crystal  space group  case  method  remark  result  experimental value
B2 Cr1 Nb1  Amm2  -  DFT-r2SCAN  -  D_calc 6.994 g/cm^3; average nearest-neighbor distance 2.040 Å; lattice constant a 3.032 Å; unit cell dimension b 3.128 Å; c-axis lattice parameter 8.338 Å; average nearest-neighbor distance at the 7-coordinate Cr site 2.304 Å  -
Co2 Ni2 Pd1  C2/m  -  DFT-PBEsol  -  formation enthalpy 0.0 eV/atom  -
Al1 Ga2 N3  Cmc2_1  -4.5% strain applied along the [001] axis  GLLB-SC  -  hole effective mass mh* harmonically averaged over directions 0.569 m₀  -
Se3 Sn2  R-3m  -  r2SCAN+rVV10  -  softest optical mode frequency at q = 0 (negative if unstable) 17.69 cm⁻¹  -
Si3C2Sn  P3m1  +1.5% biaxial strain in the (0001) plane  BEEF-vdW  -  volume 16 Å³/atom  -
Au2 Pt7  P-31m  -  DFT-HSE06  without LO-TO splitting  top zone-centre optical mode 161 cm⁻¹  -
Ba2 Bi1 Br1  R-3m  lattice fixed to that of Ba2BiI  SCAN+rVV10  -  calculated band gap 1.1 eV  -
Ag1 Pt6 Sc1  P4/mmm  under biaxial strain of -0.8% in the (001) plane  r2SCAN-L  -  volume 16 Å³/atom  -
Cu5 Sn1 Zn4  P4/mmm  -  DFT-PBEsol  -  average DOS within approximately ±0.2 eV of the Fermi level 0.271 states/eV per atom  -
WSn2S6  C2/m  -  rev-vdW-DF2  -  volume 22 Å³/atom  -
In2 Lu6 O1  Fm-3m  -  DFT-PBEsol  -  formation enthalpy -0.9 eV/atom  -
Ca2 F8 Ge1  C2/m  -  DFT-HSE06  -  calculated band gap 7.9 eV  -
Mo1 Re1 Se6 Ti1  P3m1  -  DFT (LDA)  -  average DOS within approximately ±0.2 eV of the Fermi level 0.492 states/eV per atom; maximum site-projected spin moment 0.000 μ_B  -
NaTaO3  Pnma  at 3 GPa  DFT-HSE06  -  calculated band gap 3.9 eV  NaTaO3 (orthorhombic perovskite, Pnma) at ambient pressure: band gap = 4.0 eV
AlB2-type PuB2  P6/mmm  +1% uniaxial strain along [0001]  PBEsol+SOC  not the ground state  average DOS within approximately ±0.2 eV of the Fermi level 1.335 states/eV per atom; maximum site-projected spin moment 3.155 μ_B; maximum on-site orbital magnetic moment (absolute value) 1.718 μ_B  -
Pb1 Pt7  Fm-3m  under biaxial strain of -2% in the (110) plane  EAM (force field)  -  volume 17 Å³/atom  -